DFT results

Crystal	Space group	Case	Method	Remark	Result
In3AlAs2Sb2	Fmm2, No. 42	As(Al)⁰, cell size N_atoms = 32	HSE	-	theoretical highest occupied to lowest unoccupied eigenvalue gap 0.182 eV
Cs2MgFeC6N6	Fm-3m, No. 225	V(N)⁰, cell size N_atoms = 32	DD-PBE0	-	theoretical highest occupied to lowest unoccupied eigenvalue gap 3.730 eV; net spin magnetisation per cell 1 Bohr magnetons; maximum local spin moment 0.507 Bohr magnetons
Sn8GeSi7	P-4, No. 81	V(Sn)⁰ (site 1 of 4), cell size N_atoms = 32	GGA-PBEsol	-	theoretical highest occupied to lowest unoccupied eigenvalue gap 0.000 eV
ScIn2Ga3N6	P3m1	C substituting for N (next to 3 Ga and 1 Sc), 1 in 24	LDA	-	theoretical highest occupied to lowest unoccupied eigenvalue gap 0.000 eV
MgAl2O4	Cmcm	P substituting for Mg, 1 in 10	GGA-PBEsol	-	theoretical highest occupied to lowest unoccupied eigenvalue gap 1.108 eV
LaIn2BiTe4	P2/m	-	MS1	-	theoretical highest occupied to lowest unoccupied eigenvalue gap 0.000 eV
LaSe2	C2/m, No. 12	Sb(Se) (next to 4 La and 1 Se), site fraction 1/16	PBEsol0	-	theoretical highest occupied to lowest unoccupied eigenvalue gap 0.935 eV; net spin magnetisation per cell 1 Bohr magnetons; maximum local spin moment 0.277 Bohr magnetons
SrTiSi2O7	Cmcm, No. 63	Sb(Si), site fraction 1/8	r²SCAN	-	theoretical highest occupied to lowest unoccupied eigenvalue gap 1.160 eV
GeSb2Te4	R3m, No. 160	Ti(Ge), site fraction 1/7	r2SCAN+rVV10	-	theoretical highest occupied to lowest unoccupied eigenvalue gap 0.161 eV
AgGe2As3	Cc, No. 9	Sb(As) (site 1 of 3), site fraction 1/18	HISS	-	theoretical highest occupied to lowest unoccupied eigenvalue gap 0.093 eV
WZ InAs	-	Ta(In), site fraction 1/18	AM05	doubtful: the moment doesn't fit the electron count, so bands are partly filled on this k-mesh	theoretical highest occupied to lowest unoccupied eigenvalue gap 0.000 eV
BaB2VO6	R-3, No. 148	-	HSE	-	theoretical highest occupied to lowest unoccupied eigenvalue gap 2.744 eV; maximum local spin moment 0.987 Bohr magnetons
Mg3HgZn4Te8	P3m1, No. 156	In(Zn) (site 1 of 4), site fraction 1/12	r²SCAN	-	theoretical highest occupied to lowest unoccupied eigenvalue gap 0.000 eV
Cd3Zn3S2Se4	Pm, No. 6	H(i)⁰, cell size N_atoms = 24	HSE	-	theoretical highest occupied to lowest unoccupied eigenvalue gap 0.000 eV
In5AlP3Sb3	Cm, No. 8	Te(Sb) (next to 4 In), site fraction 1/9	SCAN+rVV10	-	theoretical highest occupied to lowest unoccupied eigenvalue gap 0.000 eV
tetragonal Mg2CoH5	-	Fe(Co), site fraction 1/8	WC	-	theoretical highest occupied to lowest unoccupied eigenvalue gap 0.000 eV